DFT results

alpha-quartz SiO2 [P3221], C on O's site next to Ga on Si's site, charge -1, spin 1, about C1 symmetry, nucleus: O with 2 Si at 1.61 to 1.62 Å, 2.81 Å from the atom with the most spin; HSE06; smallest-magnitude principal value of the ¹⁷O hyperfine tensor -6.71 MHz; principal component of A(¹⁷O) with the second-largest magnitude -7.39 MHz; principal component of A(¹⁷O) with the largest absolute value -14.6 MHz; A_iso^core(¹⁷O) 2.02 MHz
m-hafnia, Au_Hf defect, charge +2, spin 1/2, about C1 symmetry, nucleus: O with 1 Au at 2.01 Å and 2 Hf at 2.16 to 2.22 Å, 2.64 Å from the atom with the most spin; HSE06; smallest-magnitude principal value of the ¹⁷O hyperfine tensor -0.22 MHz; principal component of A(¹⁷O) with the second-largest magnitude 0.30 MHz; principal component of A(¹⁷O) with the largest absolute value -17.4 MHz; A_iso^core(¹⁷O) 4.79 MHz
theta-aluminum oxide [C2/m, No. 12], V_Al–V_O complex, charge +1, spin 1, on the Al site with 4 O at a mean 1.77 Å and the O site with 3 Al at a mean 1.83 Å, about C1 symmetry, nucleus: O with 2 Al at 1.89 to 1.90 Å, with the most spin; HSE06; smallest-magnitude principal value of the ¹⁷O hyperfine tensor 43.1 MHz; principal component of A(¹⁷O) with the second-largest magnitude 43.8 MHz; principal component of A(¹⁷O) with the largest absolute value -157 MHz; A_iso^core(¹⁷O) 56.0 MHz
ordered Hf0.5Zr0.5O2 [Pc, No. 7], Cu_Hf defect, polar orthorhombic phase, Hf and Zr in alternate (001) planes, charge +1, spin 2, about C1 symmetry, nucleus: O with 1 Cu at 1.95 Å, 1 Hf at 2.13 Å and 2 Zr at 2.15 to 2.28 Å, 1.95 Å from the atom with the most spin; HSE06 (remark: this charge is never the stable one; a lower, rearranged state exists); smallest-magnitude principal value of the ¹⁷O hyperfine tensor -4.79 MHz; principal component of A(¹⁷O) with the second-largest magnitude -5.72 MHz; principal component of A(¹⁷O) with the largest absolute value -32.5 MHz; A_iso^core(¹⁷O) 7.71 MHz